Simulation summary

## iron boride (Fe₃B₄) [Immm, No. 71]
PBEsol+DMFT results
calculated band gap: 0.00 eV